Computed values

1. CrSn3(PO4)6 (space group #146): r2SCAN elastic constant (C11) 125 GPa, elastic constant (C12) 22.1 GPa, elastic constant (C13) 42.9 GPa, elastic constant (C33) 84.4 GPa, elastic constant (C44) 34.8 GPa, elastic constant (C14) -4.6 GPa
2. Mg4PtAg2 intermetallic (space group #166): r2SCAN states at the Fermi level per eV per atom of its element (Pt 5d) 0.13, states at the Fermi level per eV per atom of its element (Ag 4d) 0.022